First-principles data

With DD-RSH-CAM, we obtain for a Ba atom occupying an Al lattice site (Ba_Al) in Al7BN8 (Cm) (ordered alloy, Wyckoff position 4b, coordinated by 4 N at an average distance of 1.90 Å) (remark: a lower state may be missing; this method missed its lab check) a transition level above valence band (0/-1) of 2.10 eV and a transition level below conduction band (0/-1) of 3.79 eV.
With HSE06 on r2SCAN+rVV10 geometries, we obtain for a slab model of the orthorhombic Pbcn HfO2 (100) surface (free-standing, 6 cation layers) (orientation referred to a 4.9 Å × 5.7 Å × 5.2 Å cell, in-plane strain εxx = εyy = -3%, uncovered faces) (remark: this method missed its lab check; it may have no barrier to the lower form; only metastable; the k-mesh can miss a band edge) an ionisation energy (from the bulk band edge, face with the higher vacuum level) of 9.05 eV and an ionisation energy (from the bulk band edge, face with the lower vacuum level) of 8.81 eV.
Calculations on cation-codoped polar orthorhombic Hf0.5Zr0.5O2 containing Y (12.5% of cation sites) and Mo (6.25% of cation sites) (σ = 0, Hf13Zr13Y4Mo2O64 SQS (one configuration), homogeneous P reversal through Pbcm, O anions traversing the metal planes) with r2SCAN+rVV10 (remark: not checked against measurements) yield a switching barrier of 166.0 meV per formula unit, an energy of the reversed state relative to the start, with the dopants left in place of 4.4 meV per formula unit and a spontaneous polarization (half the charge switched along c) of 71.4 μC/cm².
With PBEsol on r2SCAN geometries, we obtain for interstitial Na (Na_i) diffusion in divanadium nitride (V2N) (P-31m) (remark: not checked against measurements) a migration barrier (within the (001) plane) of 0.79 eV, a migration barrier (in all three dimensions) of 1.68 eV and a solution energy at the highest saddle (against bulk Na) of 8.20 eV.